First-principles data

## rhombohedral ZnIn4P4S in R3m, No. 160
SCAN+rVV10 results
hole mass (harmonic mean over directions): 0.210 m_e

## Fr2Se3 in Cmc21
r2SCAN results
hole mass (harmonic mean over directions): 2.620 m_e

## orthorhombic Be2Zn2CdSSe4 in Imm2, No. 44
LDA results
hole mass (harmonic mean over directions): 0.672 m_e

## RbCdIrCl6 in P312
PBEsol results
remark: doubtful
hole mass (harmonic mean over directions): 2.664 m_e